Calculations on orthorhombic WPt4Pd (Pmmm) with MACE-MPA-0 (machine-learned potential) yield a volume of 15.5 Å³/atom. Calculations on monoclinic Al2In2NP2As (Pm) with r²SCAN yield a volume of 20.6 Å³/atom. Calculations on rhombohedral Ga3AlN3P (R3m) with PET-OMat-S (machine-learned potential) yield a volume of 13.6 Å³/atom. Calculations on rhombohedral KScSeTe (R3m) with DFT-LDA yield a volume of 26.8 Å³/atom.